1. orthorhombic Ge2N2O in Cmc2_1, No. 36, uniaxial strain ε = +2% along [010]: DFT (PBEsol) lowest optical phonon frequency at Γ (imaginary shown as negative) 138.7 cm-1, average high-frequency dielectric constant 4.102, long-wavelength refractive index n∞ averaged over polarisation directions 2.025; vs experiment: Ge2N2O (phase not stated): refractive index = 1.8 (film, GeO2 layer nitrided by long ammonia anneal)
2. orthorhombic Ag2POF5 in Imm2, No. 44: SevenNet-0+D3(BJ) (machine-learned potential) lowest optical phonon frequency at Γ (imaginary shown as negative) -48.79 cm-1
3. trigonal InBSb2 in P3m1, No. 156: PET-OMat-S (machine-learned potential) lowest optical phonon frequency at Γ (imaginary shown as negative) 10.49 cm-1
4. hexagonal ZrCo6P4 in P-6m2, No. 187: SevenNet-0 (machine-learned potential) lowest optical phonon frequency at Γ (imaginary shown as negative) 94.98 cm-1
5. hexagonal PdCo3 in P-6m2, No. 187: MACE-MPA-0 (machine-learned potential) lowest optical phonon frequency at Γ (imaginary shown as negative) 93.28 cm-1
6. PbCdZnSe3 in P3m1: PET-OMat-S (machine-learned potential) lowest optical phonon frequency at Γ (imaginary shown as negative) 11.85 cm-1
7. tetragonal Nb2VSi2 in P4/mbm, No. 127: PET-OMat-S (machine-learned potential) lowest optical phonon frequency at Γ (imaginary shown as negative) 107.1 cm-1
8. rhombohedral Fe6CdSi in R-3m, No. 166: PET-OMat-S (machine-learned potential) lowest optical phonon frequency at Γ (imaginary shown as negative) 106.0 cm-1
9. rhombohedral PbZrN2 in R-3m, No. 166: DFT (PBEsol) lowest optical phonon frequency at Γ (imaginary shown as negative) -74.84 cm-1
10. hexagonal YCu3B2 in P6/mmm, No. 191: vdW-DF2 lowest optical phonon frequency at Γ (imaginary shown as negative) 120.8 cm-1
11. Lu4InGaN2 in P-6m2: HSE06 hybrid DFT lowest optical phonon frequency at Γ (imaginary shown as negative) 45.32 cm-1
12. rhombohedral WTa2Co in R-3m, No. 166: EAM (force field) lowest optical phonon frequency at Γ (imaginary shown as negative) 27.60 cm-1
13. MnRh2In in P4/mmm, -1% biaxial strain in the (001) plane: DFT (PBEsol) lowest optical phonon frequency at Γ (imaginary shown as negative) 131.7 cm-1
14. tetragonal Ta4RhNi in I422, No. 97: HSE06 hybrid DFT lowest optical phonon frequency at Γ (imaginary shown as negative) 72.05 cm-1
15. rhombohedral In7PAs4Sb2 in R3m, No. 160: PET-MAD-S 1.6 (machine-learned potential) lowest optical phonon frequency at Γ (imaginary shown as negative) 22.98 cm-1
16. AlGa in R-3m: MACE-MPA-0 (machine-learned potential) lowest optical phonon frequency at Γ (imaginary shown as negative) 81.82 cm-1